Simulation summary

When Cs7AsTe2 in P2/m is calculated with r²SCAN+rVV10, the decomposition energy ΔEd (compound minus competing phases) is 22 meV atom⁻¹.
We ran RPBE on Pd33RhMn10I2(001) surface in Amm2 (slab: large) and found that its RPBE adsorption energy of H is -0.10 eV, its *CO adsorption energy ΔE from RPBE is -0.02 eV and its difference in adsorption energy (H minus CO) calculated with the RPBE functional is -0.09 eV.
When LiZn7V7O28S in P1 is calculated with GGA-PBEsol, the ΔEf is -2.01 eV atom⁻¹.
We ran HSE on MgBi2S4 in C2/m and found that its calculated min. direct gap is 2.62 eV, its volumetric mass density is 5.09 g/cm3 and its decomposition energy ΔEd (compound minus competing phases) is -10 meV atom⁻¹.
When RuSi in P4/nmm is calculated with r²SCAN+rVV10, the ΔEf is -0.49 eV atom⁻¹. Measurements on RuSi (phase not stated) find a formation enthalpy of -84.5 kJ/mol, or -0.438 eV/atom (298 K).
When Y2GeO5(100) surface in C2/c is calculated with r²SCAN, the surface energy per unit area is 1.02 J/m².
When TiSi7C8 in F-43m is calculated with r²SCAN+rVV10, the net spin moment is 0.00 μB per atom.
We ran GGA-PBEsol on CsPtCu5P2 in P4/mmm and found that its K0 is 54 GPa.